tetragonal Y$_2$IrGe$_2$ in P4/mbm / r2SCAN / interband contribution to ε$_2$ at 0.5 eV: 29 / interband contribution to ε$_2$ at 0.75 eV: 20 / interband contribution to ε$_2$ at 1 eV: 19 / interband contribution to ε$_2$ at 1.25 eV: 12 / interband contribution to ε$_2$ at 1.5 eV: 11 / interband contribution to ε$_2$ at 2 eV: 13
CsKSeS in P3m1 / r2SCAN+rVV10 / mean atomic volume: 36.9 Å³/atom
hexagonal UCoGa in P-62m / r2SCAN / uranium 6d occupation number per atom: 3.0 / centroid of the occupied U 6d PDOS (E$_F$ = 0): -2.72 eV / uranium 5f occupation number per atom: 2.9 / centroid of the occupied U 5f PDOS (E$_F$ = 0): -0.92 eV / cobalt 3d occupation number per atom: 7.8 / centroid of the occupied Co 3d PDOS (E$_F$ = 0): -1.96 eV
cubic Ti$_3$Ni in Pm-3n / r2SCAN / ε$_1$ at 633 nm: -10 / imaginary part of the dielectric function at 633 nm: 29